- La4Y3ScS8 (R-3m): r2SCAN mean Bader basin volume V_Bader of La 22.9 Å^3, mean Bader basin volume V_Bader of Y 15.0 Å^3, mean Bader basin volume V_Bader of Sc 11.5 Å^3, mean Bader basin volume V_Bader of S 27.0 Å^3
- Nb5W4Rh (P4/mmm): r2SCAN mean Bader basin volume V_Bader of Nb 14.2 Å^3, mean Bader basin volume V_Bader of W 19.2 Å^3, mean Bader basin volume V_Bader of Rh 19.1 Å^3
- Ca6CuIn3 (P21/m): r2SCAN mean Bader basin volume V_Bader of Ca 17.2 Å^3, mean Bader basin volume V_Bader of Cu 43.3 Å^3, mean Bader basin volume V_Bader of In 47.6 Å^3
- Y4RuZn3 (Pmmm): r2SCAN mean Bader basin volume V_Bader of Y 16.7 Å^3, mean Bader basin volume V_Bader of Ru 29.4 Å^3, mean Bader basin volume V_Bader of Zn 26.1 Å^3
- Sr3InGa (C2/m): r2SCAN mean Bader basin volume V_Bader of Sr 26.9 Å^3, mean Bader basin volume V_Bader of In 61.5 Å^3, mean Bader basin volume V_Bader of Ga 45.1 Å^3
- IrCuAl2 (Cmme): r2SCAN mean Bader basin volume V_Bader of Ir 28.2 Å^3, mean Bader basin volume V_Bader of Cu 14.3 Å^3, mean Bader basin volume V_Bader of Al 5.3 Å^3
- ScZrCoZn (F-43m): r2SCAN mean Bader basin volume V_Bader of Sc 11.2 Å^3, mean Bader basin volume V_Bader of Zr 16.1 Å^3, mean Bader basin volume V_Bader of Co 21.5 Å^3, mean Bader basin volume V_Bader of Zn 20.5 Å^3
- silicon diphosphate (P63/m): r2SCAN mean Bader basin volume V_Bader of Si 2.4 Å^3, mean Bader basin volume V_Bader of P 2.7 Å^3, mean Bader basin volume V_Bader of O 14.5 Å^3